Computed values

formula & symmetry & case & theory & result \\
\hline
La3Pt2NiZnSn2 & Amm2 & (010) surface, 19.4 Å film & HSEsol & calculated energy band gap 0.00 eV \\
Ga$_{2}$Ge$_{2}$O$_{7}$ & C2/m & - & HSE12 & calculated energy band gap 5.03 eV \\
Zr$_{4}$IrGa (100) & I422 & 16.5 Å slab & DFT-r2SCAN & specific surface energy 2.03 J/m^2 \\
PdCu$_{2}$ & I4/mmm & - & PET-OMAD-S (machine-learned potential) & atomic volume 12.4 A^3/atom \\